When a Si dangling bond (backed by three O) with added F near the interface of SiO2 on the polar faces of 4H-SiC (4.6 Å into the amorphous SiO2 from interface 1, the Si face, (0001), of 4H-SiC against SiO2) is calculated with r²SCAN (remark: one site in one model; shallow levels aren't counted; a lower structure may be missing), the stable charge across the gap of 4H-SiC is 0.00 e.